Simulation summary

When AgOsTaO6 (P312) is calculated with MACE-MPA-0 (machine-learned potential), the lowest Γ-point phonon frequency excluding acoustic modes (imaginary reported as negative) is 29.92 cm⁻¹.
We ran MACE-MPA-0 (machine-learned potential) on Bi2TiSb (Cmc21) and found that its lowest Γ-point phonon frequency excluding acoustic modes (imaginary reported as negative) is 37.98 cm⁻¹.
When HfBi2PbO6 (R3) is calculated with MACE-MPA-0+D3(BJ) (machine-learned potential), the lowest Γ-point phonon frequency excluding acoustic modes (imaginary reported as negative) is 67.54 cm⁻¹.
We ran PET-MAD-S 1.6 (machine-learned potential) on AlGa2AsN2 (C2221) and found that its lowest Γ-point phonon frequency excluding acoustic modes (imaginary reported as negative) is 118.0 cm⁻¹.
When HgEu2SeTe2 (I4/mmm) is calculated with SevenNet-l3i5 (machine-learned potential), the lowest Γ-point phonon frequency excluding acoustic modes (imaginary reported as negative) is -30.39 cm⁻¹.
We ran HSE12s on Sr3Ga (P4/mmm) and found that its lowest Γ-point phonon frequency excluding acoustic modes (imaginary reported as negative) is 51.51 cm⁻¹.
When Zn3STe2 (P3m1) is calculated with PET-OMAD-S (machine-learned potential), the lowest Γ-point phonon frequency excluding acoustic modes (imaginary reported as negative) is 27.60 cm⁻¹.
When Sn5Co4Fe (P4/mmm) is calculated with SevenNet-l3i5 (machine-learned potential), the lowest Γ-point phonon frequency excluding acoustic modes (imaginary reported as negative) is 39.24 cm⁻¹.
When Hg3Pb2SeTe4 (Immm) is calculated with SevenNet-0 (machine-learned potential), the lowest Γ-point phonon frequency excluding acoustic modes (imaginary reported as negative) is -60.31 cm⁻¹.
We ran SevenNet-0 (machine-learned potential) on GaScH4F2 (I4/mmm) and found that its lowest Γ-point phonon frequency excluding acoustic modes (imaginary reported as negative) is -417.7 cm⁻¹.
We ran PET-OMAD-S+D3(BJ) (machine-learned potential) on CS2 (P42/mnm) (at 0.5 GPa) and found that its lowest Γ-point phonon frequency excluding acoustic modes (imaginary reported as negative) is 74.79 cm⁻¹.
We ran SevenNet-0 (machine-learned potential) on Sn4AuP2 (C2/m) and found that its lowest Γ-point phonon frequency excluding acoustic modes (imaginary reported as negative) is 29.94 cm⁻¹.
When C12H12N2Te2 (P-1) is calculated with r2SCAN+D3(BJ), the lowest Γ-point phonon frequency excluding acoustic modes (imaginary reported as negative) is 44.15 cm⁻¹.
When V2N (divanadium nitride) (P42/mnm) is calculated with SevenNet-l3i5 (machine-learned potential), the lowest Γ-point phonon frequency excluding acoustic modes (imaginary reported as negative) is -64.40 cm⁻¹.
We ran DFT-PBEsol on CaPt3Si2 (P6/mmm) and found that its lowest Γ-point phonon frequency excluding acoustic modes (imaginary reported as negative) is -38.79 cm⁻¹.
We ran DFT-HSE06 on Zn2Pd2La (I4/mmm) and found that its lowest Γ-point phonon frequency excluding acoustic modes (imaginary reported as negative) is 78.29 cm⁻¹.
We ran MACE-MPA-0 (machine-learned potential) on PbNi2Co2U (Imm2) and found that its lowest Γ-point phonon frequency excluding acoustic modes (imaginary reported as negative) is 24.42 cm⁻¹.
When Pt2Cu3Fe4 (Imm2) is calculated with EAM (force field) (remark: doubtful: it relaxed to a cell whose proportions differ from the given one's by over 8%), the lowest Γ-point phonon frequency excluding acoustic modes (imaginary reported as negative) is 81.21 cm⁻¹.
We ran DFT-HSE06 on Cu2Hf2GeSiSb2 (P-4m2) and found that its lowest Γ-point phonon frequency excluding acoustic modes (imaginary reported as negative) is 66.31 cm⁻¹.
When Ga4Co4TaTi3 (Pmm2) is calculated with MACE-MPA-0 (machine-learned potential), the lowest Γ-point phonon frequency excluding acoustic modes (imaginary reported as negative) is 53.05 cm⁻¹.
When Cu2SnSeS2 (C2/m) is calculated with PET-OMat-S (machine-learned potential) (remark: doubtful: it relaxed to a cell whose proportions differ from the given one's by over 8%), the lowest Γ-point phonon frequency excluding acoustic modes (imaginary reported as negative) is 32.61 cm⁻¹.
We ran MACE-MPA-0 (machine-learned potential) on VNbLu2O8 (I-4m2) and found that its lowest Γ-point phonon frequency excluding acoustic modes (imaginary reported as negative) is 70.90 cm⁻¹.
When Al4NiCo5Ti2 (I4/mmm) is calculated with PET-OMat-S (machine-learned potential), the lowest Γ-point phonon frequency excluding acoustic modes (imaginary reported as negative) is 140.4 cm⁻¹.
We ran PET-OMat-S (machine-learned potential) on FeRh4AuGa2 (P4/mmm) (remark: doubtful: it relaxed to a cell whose proportions differ from the given one's by over 8%) and found that its lowest Γ-point phonon frequency excluding acoustic modes (imaginary reported as negative) is 72.84 cm⁻¹.
When Zn2Cr4CAs (P-3m1) is calculated with PET-OMat-S (machine-learned potential), the lowest Γ-point phonon frequency excluding acoustic modes (imaginary reported as negative) is 67.65 cm⁻¹.
When C11H15CuCl2N2O2 (P1) (pressurized to 1 GPa) is calculated with PET-MAD-S 1.6+D3(BJ) (machine-learned potential), the lowest Γ-point phonon frequency excluding acoustic modes (imaginary reported as negative) is 62.35 cm⁻¹.
We ran PET-OMat-S (machine-learned potential) on In5FeZr6 (Immm) and found that its lowest Γ-point phonon frequency excluding acoustic modes (imaginary reported as negative) is 52.47 cm⁻¹.
We ran PET-MAD-S 1.6 (machine-learned potential) on PbHg2ZnTe4 (R3m) and found that its lowest Γ-point phonon frequency excluding acoustic modes (imaginary reported as negative) is -36.09 cm⁻¹.
When Ag2Au4Ca (I4/mmm) is calculated with PET-OMAD-S (machine-learned potential), the lowest Γ-point phonon frequency excluding acoustic modes (imaginary reported as negative) is 46.83 cm⁻¹.
We ran PET-OMat-S (machine-learned potential) on Cr4V9 (R-3m) and found that its lowest Γ-point phonon frequency excluding acoustic modes (imaginary reported as negative) is 87.27 cm⁻¹.
We ran DFT-r2SCAN on HgCu3Au4 (I4/mmm) and found that its lowest Γ-point phonon frequency excluding acoustic modes (imaginary reported as negative) is 55.37 cm⁻¹.
When Ti2NbRuN4 (P-6m2) is calculated with PET-OMat-S (machine-learned potential), the lowest Γ-point phonon frequency excluding acoustic modes (imaginary reported as negative) is -170.4 cm⁻¹.